Simulation summary

According to r²SCAN, Ir₆Nb₂B in Fm3̄m has a magnetic moment per atom of 0.00 μ_B/atom. At the r²SCAN level, Ni₂CoGe₃ in P6₃/mmc shows an energy relative to the most stable decomposition products of 54 meV per atom.